r2SCAN+rVV10 gives the ligand transfer F* + SiCl3(CH3) → Cl* + SiFCl2(CH3), which hands Cl to a top Sn atom (originally bonded to 6 F) on SnF₄(001) slab (surface area of 1.65 nm² per cell) a Bader charge of the reacting Sn atom at the transition state of 2.76 e, a Bader charge of the reacting F atom at the transition state of -0.81 e, a Bader charge of the reacting Si atom at the transition state of 2.97 e and a Bader charge of the reacting Cl atom at the transition state of -0.56 e.